First-principles data

We ran HSE06 hybrid DFT on La₂Cl₅ (P2₁/m) and found that its calculated band-gap energy is 1.26 eV.

When BaPr₂PdO₅ (P4/mbm) is calculated with r2SCAN meta-GGA, the principal EFG component Vzz at the Ba site is -6.08 ×10²¹ V/m², the EFG asymmetry (Ba) is 0.00, the magnitude of CQ(Ba) is 34.7 MHz and the Ba NQR frequency ν_NQR (highest line) is 17.4 MHz.

When RbPbScCl₆ (P-31c) is calculated with r2SCAN+rVV10, the electron occupation of the 3p subshell per chlorine atom is 5.5 and the DOS-weighted average of E − E_VBM over occupied Cl 3p states is -1.64 eV.

When BaInGa₃ (I4mm) is calculated with r2SCAN meta-GGA, the calculated band-gap energy is 0.00 eV.

When Tl₂Mn₂VSe₄ (C2/m) is calculated with r2SCAN meta-GGA, the electron effective mass along a direction 16° from [101] is 0.74 mₑ, the effective electron mass in the b direction is 0.77 mₑ and the electron effective mass along a direction 20° from [10−1] is 1.1 mₑ.

We ran r2SCAN meta-GGA on Mg₃SeS₂ (Cc) and found that its bulk modulus K is 56 GPa.

We ran r2SCAN+rVV10 on Ra₂VS₄ (P2₁/m) and found that its closest V–S contact distance is 2.19 Å and its closest Ra–S contact distance is 3.19 Å.

When La₂PdIn₂ (C2/m) is calculated with r2SCAN meta-GGA, the interband contribution to ε2 at 0.5 eV is 52, the interband contribution to ε2 at 0.75 eV is 38, the interband contribution to ε2 at 1 eV is 34, the interband contribution to ε2 at 1.25 eV is 24, the interband contribution to ε2 at 1.5 eV is 19 and the interband contribution to ε2 at 2 eV is 16.

We ran r2SCAN meta-GGA on La₃Ru₄Ge₄ (I-43m) and found that its Re εr at 633 nm wavelength is 8.9 and its optical dielectric constant (imaginary part, 633 nm) is 22.

When K3NiF6 (I4/m) is calculated with HSE06 hybrid DFT, the calculated band-gap energy is 3.30 eV.

When YTi(PO₄)₂ (C2) is calculated with HSE06 hybrid DFT, the highest Ti on-site moment magnitude within atom-centered spheres is 0.69 μ_B.

We ran r2SCAN meta-GGA on Fe₂TiSn (P4/mmm) and found that its reflectivity for light of wavelength 450 nm is 44 %, its reflectivity for light of wavelength 550 nm is 53 %, its reflectivity for light of wavelength 633 nm is 57 % and its reflectivity for light of wavelength 650 nm is 58 %.

When YMg2In3 (Cmmm) is calculated with r2SCAN meta-GGA, the modulus of rigidity is 36.5 GPa, the Young's modulus is 89.7 GPa, the Poisson's ratio ν is 0.23, the ρ is 5.66 g/cc, the bulk modulus of elasticity is 55.1 GPa and the universal elastic anisotropy index is 0.19.

When YMg3Zn (P21/m) is calculated with r2SCAN meta-GGA, the reflectivity for light of wavelength 450 nm is 61 %, the reflectivity for light of wavelength 550 nm is 64 %, the reflectivity for light of wavelength 633 nm is 63 % and the reflectivity for light of wavelength 650 nm is 63 %.

When Ba₇Ag(BO₃)₆ (P-1) is calculated with HSE06 hybrid DFT, the calculated band-gap energy is 0.37 eV.

When gamma-glycine (aminoacetic acid) is calculated with r2SCAN+rVV10, the mh (∥ ab) is 44 mₑ and the hole effective mass along the c axis is 2.9 mₑ.

We ran r2SCAN meta-GGA on MoFeAl (I4mm) and found that its net spin moment is 0.00 μ_B/atom.

When Ni₃RhGe₄ (Pm) is calculated with r2SCAN meta-GGA, the lightness in the CIE L*a*b* color space is 77, the a* coordinate in CIELAB color space is -1, the CIE b* is 3 and the chroma in the CIE L*a*b* colour space is 3.

When MnCrVSe4 (Cm) is calculated with r2SCAN meta-GGA, the local magnetic moment on Mn is 4.14 μ_B, the local magnetic moment on Cr is 3.19 μ_B and the local magnetic moment on V is 2.07 μ_B.

When SrMg₄Ir₂ (P4₂/mnm) is calculated with r2SCAN meta-GGA, the reflectivity for light of wavelength 450 nm is 55 %, the reflectivity for light of wavelength 550 nm is 57 %, the reflectivity for light of wavelength 633 nm is 56 % and the reflectivity for light of wavelength 650 nm is 57 %.

When ScHf₃ (P6₃/mmc) is calculated with r2SCAN meta-GGA, the electron occupation of the 3d subshell per scandium atom is 1.8, the barycentre of the filled part of the Sc 3d band referenced to the Fermi energy is -1.34 eV, the electron occupation of the 5d subshell per hafnium atom is 3.1 and the barycentre of the filled part of the Hf 5d band referenced to the Fermi energy is -1.41 eV.

We ran r2SCAN meta-GGA on AgInW2O8 (C2/c) and found that its bulk modulus K is 130 GPa.

When CsCmS4 (P4/nbm) is calculated with r2SCAN+rVV10, the average Cs Bader charge is 0.81 e, the Bader partial charge averaged over Cm sites is 1.83 e and the average S Bader charge is -0.66 e.

We ran r2SCAN+rVV10 on Rb2MgBr4 (I4/mmm) and found that its magnitude of CQ(Mg) is 1.95 MHz and its Mg NQR frequency ν_NQR (highest line) is 0.585 MHz.